First-principles data

scalar-relativistic r2SCAN gives an isolated system of one neutral zirconium atom and one neutral cadmium atom (lowest electronic state found, unrestricted calculation) an expectation value of the total spin-squared operator S² at r = 1.3 Å of 6.03, an expectation value of the total spin-squared operator S² at r = 1.4 Å of 6.03, an expectation value of the total spin-squared operator S² at r = 1.5 Å of 6.03, an expectation value of the total spin-squared operator S² at r = 1.6 Å of 6.01, an expectation value of the total spin-squared operator S² at r = 1.8 Å of 6.01 and an expectation value of the total spin-squared operator S² at r = 2 Å of 6.01. scalar-relativistic r2SCAN predicts that an isolated system of one neutral argon atom and one neutral cesium atom (lowest electronic state found, unrestricted calculation) has an expectation value of the total spin-squared operator S² at r = 2 Å of 0.75, an expectation value of the total spin-squared operator S² at r = 2.2 Å of 0.75, an expectation value of the total spin-squared operator S² at r = 2.4 Å of 0.75, an expectation value of the total spin-squared operator S² at r = 2.6 Å of 0.75, an expectation value of the total spin-squared operator S² at r = 2.8 Å of 0.75 and an expectation value of the total spin-squared operator S² at r = 3 Å of 0.75. scalar-relativistic r2SCAN predicts that an isolated system of one neutral sodium atom and one neutral lutetium atom (lowest electronic state found, unrestricted calculation) has an expectation value of the total spin-squared operator S² at r = 0.6 Å of 0.00, an expectation value of the total spin-squared operator S² at r = 0.7 Å of 2.00, an expectation value of the total spin-squared operator S² at r = 0.8 Å of 1.00, an expectation value of the total spin-squared operator S² at r = 0.9 Å of 1.01, an expectation value of the total spin-squared operator S² at r = 1 Å of 1.01 and an expectation value of the total spin-squared operator S² at r = 1.1 Å of 1.01. scalar-relativistic r2SCAN predicts that an isolated system of one neutral krypton atom and one neutral rubidium atom (lowest electronic state found, unrestricted calculation) has an expectation value of the total spin-squared operator S² at r = 0.3 Å of 0.76, an expectation value of the total spin-squared operator S² at r = 0.35 Å of 0.78, an expectation value of the total spin-squared operator S² at r = 0.4 Å of 0.75, an expectation value of the total spin-squared operator S² at r = 0.45 Å of 0.75, an expectation value of the total spin-squared operator S² at r = 0.5 Å of 0.75 and an expectation value of the total spin-squared operator S² at r = 0.6 Å of 0.75. scalar-relativistic r2SCAN predicts that an isolated system of one neutral fluorine atom and one neutral scandium atom (lowest electronic state found, unrestricted calculation) has an expectation value of the total spin-squared operator S² at r = 0.9 Å of 2.00, an expectation value of the total spin-squared operator S² at r = 1 Å of 2.00, an expectation value of the total spin-squared operator S² at r = 1.1 Å of 0.00, an expectation value of the total spin-squared operator S² at r = 1.2 Å of 0.00, an expectation value of the total spin-squared operator S² at r = 1.3 Å of 0.00 and an expectation value of the total spin-squared operator S² at r = 1.4 Å of 0.00. scalar-relativistic r2SCAN gives an isolated system of one neutral iodine atom and one neutral cesium atom (lowest electronic state found, unrestricted calculation) an expectation value of the total spin-squared operator S² at r = 0.35 Å of 2.00, an expectation value of the total spin-squared operator S² at r = 0.4 Å of 2.01, an expectation value of the total spin-squared operator S² at r = 0.45 Å of 2.00, an expectation value of the total spin-squared operator S² at r = 0.5 Å of 2.01, an expectation value of the total spin-squared operator S² at r = 0.6 Å of 3.01 and an expectation value of the total spin-squared operator S² at r = 0.7 Å of 0.00. scalar-relativistic r2SCAN gives an isolated system of one neutral technetium atom and one neutral iodine atom (lowest electronic state found, unrestricted calculation) an expectation value of the total spin-squared operator S² at r = 0.35 Å of 0.00, an expectation value of the total spin-squared operator S² at r = 0.4 Å of 6.01, an expectation value of the total spin-squared operator S² at r = 0.45 Å of 6.01, an expectation value of the total spin-squared operator S² at r = 0.5 Å of 6.01, an expectation value of the total spin-squared operator S² at r = 0.6 Å of 2.01 and an expectation value of the total spin-squared operator S² at r = 0.7 Å of 2.02. scalar-relativistic r2SCAN gives an isolated pair of neutral Mg and Kr atoms (lowest electronic state found, spin-unrestricted) an expectation value of the total spin-squared operator S² at r = 1.8 Å of 0.00, an expectation value of the total spin-squared operator S² at r = 2 Å of 0.00, an expectation value of the total spin-squared operator S² at r = 2.2 Å of 0.00, an expectation value of the total spin-squared operator S² at r = 2.4 Å of 0.00, an expectation value of the total spin-squared operator S² at r = 2.6 Å of 0.00 and an expectation value of the total spin-squared operator S² at r = 2.8 Å of 0.00. scalar-relativistic r2SCAN predicts that an isolated system of one neutral phosphorus atom and one neutral germanium atom (lowest electronic state found, unrestricted calculation) has an expectation value of the total spin-squared operator S² at r = 0.5 Å of 0.76, an expectation value of the total spin-squared operator S² at r = 0.6 Å of 0.75, an expectation value of the total spin-squared operator S² at r = 0.7 Å of 0.75, an expectation value of the total spin-squared operator S² at r = 0.8 Å of 0.75, an expectation value of the total spin-squared operator S² at r = 0.9 Å of 0.76 and an expectation value of the total spin-squared operator S² at r = 1 Å of 0.76. scalar-relativistic r2SCAN gives an isolated pair of neutral Cl and Cs atoms (lowest electronic state found, spin-unrestricted) an expectation value of the total spin-squared operator S² at r = 0.6 Å of 2.01, an expectation value of the total spin-squared operator S² at r = 0.7 Å of 2.01, an expectation value of the total spin-squared operator S² at r = 0.8 Å of 2.01, an expectation value of the total spin-squared operator S² at r = 0.9 Å of 2.00, an expectation value of the total spin-squared operator S² at r = 1 Å of 2.00 and an expectation value of the total spin-squared operator S² at r = 1.1 Å of 2.00. scalar-relativistic r2SCAN gives an isolated system of one neutral nitrogen atom and one neutral sodium atom (lowest electronic state found, unrestricted calculation) an expectation value of the total spin-squared operator S² at r = 0.07 Å of 0.00, an expectation value of the total spin-squared operator S² at r = 0.1 Å of 0.00, an expectation value of the total spin-squared operator S² at r = 0.125 Å of 0.00, an expectation value of the total spin-squared operator S² at r = 0.15 Å of 0.00, an expectation value of the total spin-squared operator S² at r = 0.2 Å of 0.00 and an expectation value of the total spin-squared operator S² at r = 0.25 Å of 2.02. scalar-relativistic r2SCAN predicts that an isolated system of one neutral titanium atom and one neutral tantalum atom (lowest electronic state found, unrestricted calculation) has an expectation value of the total spin-squared operator S² at r = 1.3 Å of 0.75, an expectation value of the total spin-squared operator S² at r = 1.4 Å of 0.75, an expectation value of the total spin-squared operator S² at r = 1.5 Å of 1.76, an expectation value of the total spin-squared operator S² at r = 1.6 Å of 1.76, an expectation value of the total spin-squared operator S² at r = 1.8 Å of 3.77 and an expectation value of the total spin-squared operator S² at r = 2 Å of 3.77.